Calculated properties

formula & space group & functional & result \\
\hline
orthorhombic CaLa3Au2 & Pmc21, no. 26 & r²SCAN & mean Bader basin volume (Ca) 16.7 Å³; mean Bader basin volume (La) 27.4 Å³; mean Bader basin volume (Au) 41.5 Å³ \\
monoclinic YbNi2F8 & C2, no. 5 & r2SCAN+U & mean Bader basin volume (Yb) 12.1 Å³; mean Bader basin volume (Ni) 8.1 Å³; mean Bader basin volume (F) 12.5 Å³ \\
orthorhombic BaCuInSn2 & Imm2, no. 44 & r²SCAN & mean Bader basin volume (Ba) 27.7 Å³; mean Bader basin volume (Cu) 19.0 Å³; mean Bader basin volume (In) 26.2 Å³; mean Bader basin volume (Sn) 30.2 Å³ \\
tetragonal C5H12N8O8 & I-4, no. 82 & r2SCAN+rVV10 & mean Bader basin volume (C) 7.1 Å³; mean Bader basin volume (H) 4.2 Å³; mean Bader basin volume (O) 14.6 Å³; mean Bader basin volume (N) 8.7 Å³ \\
orthorhombic Zr3RhS & Cmcm, no. 63 & r²SCAN & mean Bader basin volume (Zr) 16.4 Å³; mean Bader basin volume (Rh) 27.6 Å³; mean Bader basin volume (S) 21.2 Å³ \\
triclinic C15H15O2RuS & P-1, no. 2 & r2SCAN+rVV10 & mean Bader basin volume (Ru) 14.6 Å³; mean Bader basin volume (H) 6.6 Å³; mean Bader basin volume (C) 9.9 Å³; mean Bader basin volume (O) 19.6 Å³; mean Bader basin volume (S) 26.2 Å³ \\
cubic HfTiCoIr & F-43m, no. 216 & r²SCAN & mean Bader basin volume (Hf) 12.6 Å³; mean Bader basin volume (Ti) 9.8 Å³; mean Bader basin volume (Co) 15.2 Å³; mean Bader basin volume (Ir) 24.8 Å³ \\
tetragonal Y2Sc2Si2N & I4/mmm, no. 139 & r²SCAN & mean Bader basin volume (Y) 17.0 Å³; mean Bader basin volume (Sc) 10.5 Å³; mean Bader basin volume (Si) 34.8 Å³; mean Bader basin volume (N) 13.8 Å³ \\
trigonal Cs2LiVCl6 & P-3m1, no. 164 & r2SCAN+U+rVV10 & mean Bader basin volume (Cs) 36.0 Å³; mean Bader basin volume (Li) 3.4 Å³; mean Bader basin volume (V) 9.2 Å³; mean Bader basin volume (Cl) 29.9 Å³ \\
LiPaAsO & P4/nmm & r²SCAN & mean Bader basin volume (Li) 3.5 Å³; mean Bader basin volume (Pa) 18.9 Å³; mean Bader basin volume (As) 33.3 Å³; mean Bader basin volume (O) 11.1 Å³ \\
monoclinic Ba3SrCa2Te6 & C2/m, no. 12 & r2SCAN+rVV10 & mean Bader basin volume (Ba) 29.0 Å³; mean Bader basin volume (Sr) 20.5 Å³; mean Bader basin volume (Ca) 15.6 Å³; mean Bader basin volume (Te) 53.3 Å³ \\
monoclinic Na2LiCrF6 & P21/c, no. 14 & r2SCAN+U & mean Bader basin volume (Na) 8.0 Å³; mean Bader basin volume (Li) 2.9 Å³; mean Bader basin volume (Cr) 7.4 Å³; mean Bader basin volume (F) 13.8 Å³ \\
triclinic Lu4(Te4O10)(SO4)4 & P-1, no. 2 & r²SCAN & mean Bader basin volume (Lu) 12.0 Å³; mean Bader basin volume (Te) 19.4 Å³; mean Bader basin volume (S) 3.3 Å³; mean Bader basin volume (O) 15.9 Å³ \\
rhombohedral Cs2TlRh3F12 & R-3m, no. 166 & r²SCAN & mean Bader basin volume (Cs) 37.0 Å³; mean Bader basin volume (Tl) 27.9 Å³; mean Bader basin volume (Rh) 12.1 Å³; mean Bader basin volume (F) 14.2 Å³ \\
orthorhombic La3Ir2Cu2Si4 & Immm, no. 71 & r²SCAN & mean Bader basin volume (La) 21.3 Å³; mean Bader basin volume (Ir) 21.5 Å³; mean Bader basin volume (Cu) 18.1 Å³; mean Bader basin volume (Si) 17.6 Å³ \\
orthorhombic TlCeZnSe3 & Cmcm, no. 63 & r2SCAN+rVV10 & mean Bader basin volume (Tl) 30.9 Å³; mean Bader basin volume (Ce) 20.8 Å³; mean Bader basin volume (Zn) 14.3 Å³; mean Bader basin volume (Se) 34.4 Å³ \\
C14 HfFe2 & - & r²SCAN & mean Bader basin volume (Hf) 14.4 Å³; mean Bader basin volume (Fe) 14.6 Å³ \\
hexagonal BaPdAs & P63/mmc, no. 194 & r2SCAN+rVV10 & mean Bader basin volume (Ba) 26.5 Å³; mean Bader basin volume (Pd) 24.0 Å³; mean Bader basin volume (As) 26.9 Å³ \\
orthorhombic AgZn5Al2 & Pbam, no. 55 & r²SCAN & mean Bader basin volume (Ag) 19.6 Å³; mean Bader basin volume (Zn) 15.4 Å³; mean Bader basin volume (Al) 12.4 Å³ \\
orthorhombic CsAgPuS3 & Cmcm, no. 63 & r2SCAN+rVV10 & mean Bader basin volume (Cs) 36.2 Å³; mean Bader basin volume (Ag) 19.3 Å³; mean Bader basin volume (Pu) 18.8 Å³; mean Bader basin volume (S) 29.3 Å³ \\
rhombohedral Sr2InRh3O8 & R3m, no. 160 & r²SCAN & mean Bader basin volume (Sr) 18.7 Å³; mean Bader basin volume (In) 12.8 Å³; mean Bader basin volume (Rh) 12.8 Å³; mean Bader basin volume (O) 13.7 Å³ \\
Pd4SnAs & Pnma & r²SCAN & mean Bader basin volume (Pd) 16.6 Å³; mean Bader basin volume (Sn) 16.1 Å³; mean Bader basin volume (As) 14.8 Å³ \\
AgGa4Sn & C2/m & r²SCAN & mean Bader basin volume (Ag) 21.0 Å³; mean Bader basin volume (Ga) 19.5 Å³; mean Bader basin volume (Sn) 25.6 Å³ \\
C8H8O3 & P-1 & r2SCAN+rVV10 & mean Bader basin volume (C) 9.3 Å³; mean Bader basin volume (H) 5.1 Å³; mean Bader basin volume (O) 17.0 Å³ \\